At the WC level, tetragonal Al5 Cu1 Mo2 in No. 123 shows a mean density of states in a window of roughly ±0.2 eV centred on EF of 0.132 states/eV per atom.
At the r2SCAN+D3(BJ)-ATM+SOC level, tetragonal B1 Cu3 S4 in No. 121 shows a volume of 15 Å³ per atom.
According to PBEsol+DMFT, tetragonal Co1 Ta5 in No. 123 has a largest long-lived d-shell local moment in the paramagnetic state of 0.297 Bohr magnetons, a maximum short-time (τ = 0) d-shell moment of 1.519 Bohr magnetons and a m*/m_band of 1.116.
According to DD-RSH-CAM, GaAlBSb3 in C2221 has a calculated E_gap of 1.0 eV.
According to r2SCAN+D3(BJ), orthorhombic Al3 B1 N1 P3 in No. 25 (remark: doubtful) has a hole effective mass (harmonic mean over directions) of 0.540 mₑ.
According to optB88-vdW, rhombohedral ordered Mg₀.₄Cd₀.₆S in No. 166 has a calculated minimum direct band gap of 1.002 eV.
At the r²SCAN level, orthorhombic H1 K1 O1 in No. 36 shows a calculated minimum direct band gap of 4.583 eV.
At the r2SCAN+rVV10 level, orthorhombic Ge1 Hf1 O8 Sn2 in No. 47 shows a calculated minimum direct band gap of 2.046 eV.
According to PBEsol, tetragonal Ag1 Ni2 S4 V1 in No. 111 (+1.2% uniaxial strain along [110]) has a mean density of states in a window of roughly ±0.2 eV centred on EF of 0.805 states/eV per atom, a spin polarisation in the vicinity of the Fermi level of -43.58 %, a maximum atom-resolved spin moment of 0.486 Bohr magnetons, a strain energy per atom of 0.337 meV atom⁻¹ and a uniaxial normal stress (compression negative) of 0.448 GPa.
According to B1WC, monoclinic Au3 Br6 Cs1 K2 in No. 12 has a calculated E_gap of 4.5 eV.
According to PBEsol, Ga3AlSbAs3 in Pmm2 has a polycrystalline shear modulus in the Voigt-Reuss-Hill approximation of 38.29 GPa, a VRH Young's modulus of 95.75 GPa, a Hill-averaged Poisson ratio of 0.250, a hardness (Vickers, empirical estimate) of 5.782 GPa and an isotropic aggregate VP of 4.791 km s⁻¹.
According to AM05, orthorhombic Co1 Mn2 Ru3 Sn2 in No. 69 has a net spin moment of 0.9 μ_B/atom.
According to rev-vdW-DF2, orthorhombic B4 Ca2 Co2 Rh3 in No. 69 has a volume of 13 Å³ per atom.
At the r2SCAN-L level, cubic C4 V3 Zr1 in No. 221 shows a mean density of states in a window of roughly ±0.2 eV centred on EF of 0.581 states/eV per atom.
At the MS-B86bl level, tetragonal As1 Ga2 In1 P2 in No. 119 shows a volume of 23 Å³ per atom.
At the PBEsol level, tetragonal Ba1 Na2 P2 Sr1 in No. 115 shows an incompressibility of 33 GPa.